{"compound": "PbCd2ZnSe4", "space_group": "No. 8", "method": "r²SCAN", "orientationally averaged effective hole mass (harmonic average) [m_0]": 0.476}
{"compound": "NaLaO2", "space_group": "I41/amd", "method": "GW (G0W0@HSE06)", "calculated direct band gap [eV]": 5.269}
{"compound": "Hg2Cd2S2TeSe", "space_group": "P4/mmm", "method": "HSE06", "calculated electronic band gap [eV]": 0.00}
{"compound": "Hf4Si2CN", "space_group": "No. 164", "method": "optB86b-vdW", "heat of formation [eV atom⁻¹]": -1.05}
{"compound": "RbBrF", "space_group": "I4/mmm", "system": "on the lattice of RbClF", "method": "r²SCAN", "electron effective mass m* [m_0]": 1.23}
{"compound": "BaBi4O6Br2", "space_group": "No. 139", "method": "BEEF-vdW", "calculated electronic band gap [eV]": 0.00}
{"compound": "SiSb4Te7", "space_group": "No. 164", "system": "ε_biax = -1.2% in the (0001) plane", "method": "r2SCAN+rVV10", "εzz (z normal to the (0001) plane) [%]": 1.267}
{"compound": "Pt2Ni3B2", "space_group": "No. 12", "system": "P = 1.5 GPa", "method": "r²SCAN", "mean atomic volume [Å³/atom]": 10.4}